DFT results

At the r²SCAN ΔSCF on r²SCAN+rVV10 geometries level, a surface Si atom (bonded to Cl and 2 Si, and to C of the adsorbate; 1.9 Å below the adsorbate-free surface's top heavy atom; one of 2 alike) beside reacted CF2 (inserted into a surface Si-Si bond) on Si(100)-(2×1) with the dangling bond of every dimer atom saturated by one Cl (adsorbate coverage of 0.85 per nm²) (remark: other products may be lower) shows a core-level Si 2p3/2 binding energy (from the vacuum level of the adsorbate-free surface, calibrated to one measured line) of 105.89 eV, a core-level Si 2p3/2 binding-energy shift (relative to the substrate's own line) of 0.97 eV, an initial-state part of the Si 2p3/2 shift (relative to the substrate's own line) of 0.52 eV and a final-state (screening) part of the Si 2p3/2 shift (relative to the substrate's own line) of 0.45 eV.